Task: estimate the ωB97X-D3(BJ) result for the gas-phase ligand-exchange reaction ZrF$_{4}$ + AlH(CH$_{3}$)$_{2}$ → ZrHF$_{3}$ + Al(CH$_{3}$)$_{2}$F.
Answer: R_Zr–F (reacting bond in reactant 1) 1.90 Å, Mayer bond order in reactant 1 of the Zr–F bond involved in the reaction 0.92, q$_{Hirshfeld}$(Zr) in the first reactant 1.06 e, length of the reacting Al–H bond in the second reactant 1.59 Å, Mayer bond order in reactant 2 of the Al–H bond involved in the reaction 0.94 and net atomic charge of Al in the second reactant from Hirshfeld analysis 0.55 e

Task: estimate the ωB97X-D3(BJ) result for a ligand-exchange intermediate for ZrF$_{4}$(g) + AlI$_{3}$(g) → ZrF$_{3}$I(g) + AlFI$_{2}$(g) (singlet, both breaking and forming bonds present, off the reaction path).
Answer: d(Zr–F) for the bond broken by the reaction 2.24 Å, Zr-F MBO (bond broken on reaction) 0.30, d(Al–I) for the bond broken by the reaction 2.53 Å, Al-I MBO (bond broken on reaction) 0.87, Zr–I separation for the bond created by the reaction 3.05 Å and Mayer bond order of the new Zr–I bond made by the reaction 0.44

Q: What does ωB97X-D3(BJ) give for gaseous ZrF3(NH2)⁻ (doublet, anion of: amidotrifluorozirconium)?
A: The center-to-ligand Zr-F separation is 1.995 Å, the Zr–N distance is 2.106 Å, the minimum F-Zr-F angle is 94 deg, the θ$_{max}$(F–Zr–F) is 163 deg, the minimum F-Zr-N angle is 91 deg and the maximum F–Zr–N valence angle is 140 deg.

Q: What does ωB97X-D3(BJ) give for the reactant complex of the gas-phase ligand exchange ZrF4 + SiH3N(CH3)2 → Zr(N(CH3)2)F3 + SiH3F (singlet)?
A: The d(Zr–F) for the bond broken by the reaction is 1.93 Å, the Zr-F MBO (bond broken on reaction) is 0.83, the d(Si–N) for the bond broken by the reaction is 1.78 Å, the Si-N MBO (bond broken on reaction) is 0.86, the Zr–N separation for the bond created by the reaction is 2.43 Å and the Mayer bond order of the new Zr–N bond made by the reaction is 0.30.

Q: What does ωB97X-D3(BJ) give for the product-side complex on the gas-phase ligand-exchange pathway from ZrF$_{4}$ + AlH$_{3}$ to ZrHF$_{3}$ + AlH$_{2}$F (calculated as a singlet)?
A: The d(Zr–F) for the bond broken by the reaction is 2.16 Å, the Zr-F MBO (bond broken on reaction) is 0.36, the d(Al–H) for the bond broken by the reaction is 4.04 Å, the Al-H MBO (bond broken on reaction) is 0.00, the Zr–H separation for the bond created by the reaction is 1.83 Å and the Mayer bond order of the new Zr–H bond made by the reaction is 0.98.

Q: What does ωB97X-D3(BJ) give for the gas-phase protonolysis TS for ZrF$_{4}$ + HCl → ZrClF$_{3}$ + HF (S = 0 pathway)?
A: The length of the breaking Zr–F bond is 2.11 Å, the Zr–F Mayer BO (bond being broken) is 0.49, the length of the breaking H–Cl bond is 1.50 Å, the H–Cl Mayer BO (bond being broken) is 0.55, the interatomic distance R(Zr-Cl) of the incipient bond is 2.65 Å and the MBO of the forming Zr–Cl bond is 0.51.